{"compound": "La3Pt4Zn7(011)", "space_group": "Immm, no. 71", "method": "r2SCAN", "surface energy per unit area [J/m^2]": 1.10}
{"compound": "AuRuTe4(10-1)", "space_group": "P2/m, no. 10", "method": "r2SCAN", "surface energy per unit area [J/m^2]": 0.51}
{"compound": "Li2SrSnO4", "space_group": "I-42m", "system": "(001) surface", "method": "r2SCAN", "surface energy per unit area [J/m^2]": 0.81}
{"compound": "Hg2CdSe2S", "space_group": "Cmc21", "system": "(010) surface", "method": "r2SCAN", "surface energy per unit area [J/m^2]": 0.23}
{"compound": "AgAl2(310)", "space_group": "I4/mcm, no. 140", "method": "r2SCAN", "surface energy per unit area [J/m^2]": 0.63}
{"compound": "L12 Fe3Pt(111)", "space_group": "Pm-3m, no. 221", "method": "r2SCAN", "surface energy per unit area [J/m^2]": 2.09}
{"compound": "ordered Hf0.5Zr0.5O2(001)", "space_group": "P-4m2, no. 115", "method": "r2SCAN", "surface energy per unit area [J/m^2]": 1.39}
{"compound": "SnSb3(0001)", "space_group": "R3m, no. 160", "method": "r2SCAN+rVV10", "surface energy per unit area [J/m^2]": 0.35}
{"compound": "ordered HgSe0.25S0.75(110)", "space_group": "Pmn21, no. 31", "method": "r2SCAN", "surface energy per unit area [J/m^2]": 0.15}
{"compound": "TbLu(10-10)", "space_group": "P-6m2, no. 187", "method": "r2SCAN", "surface energy per unit area [J/m^2]": 1.12}
{"compound": "Ti9O2N4(11-20)", "space_group": "P-3c1, no. 165", "method": "r2SCAN", "surface energy per unit area [J/m^2]": 2.60}
{"compound": "NiCu4Al5(201)", "space_group": "C2/m, no. 12", "system": "no spin", "method": "r2SCAN", "surface energy per unit area [J/m^2]": 1.75}
{"compound": "ordered In0.5Al0.5O(011)", "space_group": "Pbca, no. 61", "method": "r2SCAN", "surface energy per unit area [J/m^2]": 0.63}
{"compound": "Sc3GaN(210)", "space_group": "Pm-3m, no. 221", "method": "r2SCAN+rVV10", "surface energy per unit area [J/m^2]": 2.10}
{"compound": "Cu3Pt3S8(0001)", "space_group": "R-3m, no. 166", "method": "r2SCAN", "surface energy per unit area [J/m^2]": 0.31}
{"compound": "Na3InBi2(210)", "space_group": "P21/c, no. 14", "method": "r2SCAN+rVV10", "surface energy per unit area [J/m^2]": 0.47}